Simulation summary

Calculations on an H atom (of a hydroxyl; nearest O at 0.992 and 1.68 Å; its O has Ga at 1.85 Å (which has 4 O), In at 2.18 Å (5 O)) at interstitial H (charge -1; as a hydroxyl; nearest metals Ga at 2.5 Å, In at 2.6 Å, Zn at 2.8 Å, In at 3.0 Å and In at 3.1 Å) in InGaZnO4 in a low-density amorphous state at 5.24 g/cm³ with LAK on r2SCAN geometries (remark: such values missed their lab check, which had only other elements; a learned potential made the glass; metals trap two of the electrons, and in HSE06 such forms are almost never as stable as charge +1) yield a C_Q(²H) of 0.209 MHz and an asymmetry parameter of the nuclear quadrupole interaction of 0.11.
With r2SCAN+rVV10, we obtain for wurtzite AlN doped with B (8.33% of all cation sites), with the dopants filling adjacent c-planes in sequence (stress-free, Al44B4N48 cell, uniform polarization reversal through the layered hexagonal structure) (remark: this method missed its lab check; real films switch at far lower fields) an intrinsic coercive field from the maximum slope of the switching path, forward of 34.6 MV/cm and a backward-switching intrinsic Ec, from the steepest gradient of the energy–polarization path of 34.6 MV/cm.
Calculations on the gas-phase reaction Cu(hfac)(vtms) → Cu(vtms) + hfac (hfac: hexafluoroacetylacetonate, vtms: vinyltrimethylsilane, SiC5H12) with a collision-limit estimate on CCSD(T)//PBE0-D3(BJ) with Lindemann falloff (remark: not checked against measurements) yield a lg(k_upper / s⁻¹) at 300 °C, 100 Pa of N2 of -25.8.
Calculations on an N dangling bond (backed by two Si) near the interface of nitrided SiO2 on Si(001) (1.9 Å into the amorphous SiO2 from interface 2, total charge +1, reaction: N-H → bare N + H in a nearby bond) with r2SCAN + transition-state theory with a kT/h prefactor (remark: one path at one site in one model; a carrier stays in the bands, so the reacting atoms have another charge; not checked against measurements) yield a base-10 logarithm of the zero-point-corrected forward rate in s⁻¹ at 125 °C of -30.9, a base-10 logarithm of the zero-point-corrected forward rate in s⁻¹ at 400 °C of -12.8, a log10 kr (s⁻¹, ZPE-corrected, T = 125 °C) of 5.6 and a log10 kr (s⁻¹, ZPE-corrected, T = 400 °C) of 8.8.
With r2SCAN+rVV10, we obtain for a free-standing brookite TiO2 nanosheet with (001) faces and 6 cation layers (indexed on a 9.2 × 5.4 × 5.1 Å cell, with 2 HF taken up on each face per 50 Å² cell) (remark: not checked against measurements) an avg. cation Bader charge, cation layer no. 1 from surface, avg. of both faces of 2.33 e, an avg. cation Bader charge, cation layer no. 2 from surface, avg. of both faces of 2.35 e and an avg. cation Bader charge, cation layer no. 3 from surface, avg. of both faces of 2.35 e.
With r2SCAN+rVV10, we obtain for the band of the Si-C stretch of CH3 bonded to Si (mixed with the motion of the slab's own bonds; 9 modes per cell) on silicon (111) surface terminated with one CH3 group per outermost atom (1.2 nm² cell) a lowest harmonic frequency in the band of 657 cm-1 and a ν̃_harm of the band's highest-wavenumber component of 680 cm-1.
With scalar-relativistic LDA, we obtain for an isolated system of one neutral krypton atom and one neutral cesium atom (lowest electronic state found, relative to the separate atoms) (remark: not checked against measurements) an interaction energy ΔE_int at 0.3 Å of 11401.9 eV, an interaction energy ΔE_int at 0.35 Å of 7779.7 eV, an interaction energy ΔE_int at 0.4 Å of 5344.9 eV, an interaction energy ΔE_int at 0.45 Å of 3795.4 eV, an interaction energy ΔE_int at 0.5 Å of 2798.1 eV and an interaction energy ΔE_int at 0.6 Å of 1631.9 eV.
Calculations on the reaction Hf(NMe2)4 → C8H23HfN4* + H* (by C-H scission; Hf(NMe2)4 = tetrakis(dimethylamido)hafnium) at a full inhibitor layer of ethanol (bound by EtOH → C2H5O* + ½ H2; 4.7 per nm²), less one molecule per cell, on bare copper(111) (1.48 nm² cell, gas at 10 Pa) with transition-state theory on optB88-vdW//r2SCAN+rVV10 (remark: not checked against measurements; from a constrained structure, not a true saddle; the inhibitors move aside, over an unknown barrier; with estimated vibrations) yield a decadic logarithm of the rate coefficient in s⁻¹ for reaction out of the adsorbed state at 250 °C of 0.9.
With RPBE on rescaled r2SCAN geometries, we obtain for an unsupported 0.85-nm-thick nanosheet with (0001) faces, made of Ru (P63/mmc) (4 atomic layers, 300 K, current along [11-20]) (remark: not checked against measurements) a G_ball/W (ΔEF = -0.2 eV) of 19.8 G₀/nm, a G_ball/W (ΔEF = -0.1 eV) of 19.4 G₀/nm, a G_ball/W (ΔEF = +0.1 eV) of 19.4 G₀/nm and a G_ball/W (ΔEF = +0.2 eV) of 17.4 G₀/nm.
Calculations on the reaction O-WCl4* + GeH4 → O-WHCl3* + GeH3Cl (ligand swap with a co-reactant; following O-H* + WCl5 → O-WCl4* + HCl; the grafted W is bonded to one O and one OH of the surface) on α-cristobalite SiO2(101) with single silanols (one OH per surface Si) at 4.9 per nm² (1.63 nm² cell) with r2SCAN+rVV10 yield a formed W-H bond length in the final state (FS) of 1.68 Å.
Calculations on the reaction N-H* + MoCl5 → N-MoCl4* + HCl at a full inhibitor layer of benzoic acid (bound by PhCOOH + NH2* → C7H5O2* + NH3; 4.3 per nm²), less one molecule per cell, on a-Si3N4 with 4.3 NH2/nm² and 4.3 NH/nm² (1.16 nm² cell, gas at 10 Pa) with transition-state theory on r2SCAN+rVV10 (remark: not checked against measurements; its edge-sharing tetrahedra may be unusually reactive; one patch of a glass that a learned potential made; the slab has a lower form; with estimated vibrations) yield an Arrhenius activation energy referenced to the adsorbed state at 400 °C of 1.96 eV, a log10 of the prefactor of the reaction from the adsorbed state in s⁻¹ at 400 °C of 10.7, a decadic logarithm of the rate coefficient in s⁻¹ for reaction out of the adsorbed state at 400 °C of -4.0, a log kb (base 10, backward reaction, s⁻¹) at 400 °C of 8.8 and a log10 of the reaction probability per surface collision at 400 °C of -16.5.
With B2GP-PLYP-D3(BJ)//ωB97X-D3(BJ), we obtain for the gas-phase dissociative electron attachment e⁻ + MoBr2(CO) → MoBr2⁻ + CO (remark: not checked against measurements) a minimum energy thermochemically required for the reaction at 0 K of -1.44 eV.
With ωB97M-V//ωB97X-D3(BJ), we obtain for the reactant complex of the gas-phase protolysis Ir(EtCp)(chd) + HCOOH → Ir(HCOO)(chd) + EtCpH (singlet; EtCpH: 1-ethylcyclopentadiene, chd: 1,3-cyclohexadiene) (remark: not checked against measurements) a H − H(separated reactants) at 298 K of -29.3 kJ/mol.
With RPBE on r2SCAN geometries, we obtain for vacancy-mediated migration of Cu in vanadium nitride VN (P-6m2) (on V's site, paired with a vacancy of V) (remark: the same calculation in r2SCAN missed its lab check; a structure wasn't relaxed in its final electronic state) an activation energy of diffusion at a fixed vacancy concentration of 1.94 eV.
With rev-vdW-DF2//r2SCAN+rVV10, we obtain for the reaction PH3(g) → PH2* + H* (dissociative adsorption; PH2 goes to the Si atom and H to the Ge atom) at the two atoms of one dimer (bare Si and bare Ge) on clean Si0.75Ge0.25(001)-(2×1) surface, pseudomorphically strained to Si (−1.0% strain) (2.36 nm² cell) (remark: not checked against measurements; one random arrangement of the alloy) an energy of adsorption before reaction, with negative values for bound states of -1.11 eV and a ΔE_rxn from the separated reactants to the product of -1.58 eV.
Calculations on wurtzite Ga0.75Sc0.25N with 8.33% Gd on the cation sublattice (stress-free, one quasi-random Ga32Sc12Gd4N48 cell) with HSE06 hybrid DFT (remark: this method missed its lab check; 4f levels left out) yield a calculated E_gap (counting any defect levels) of 3.5 eV.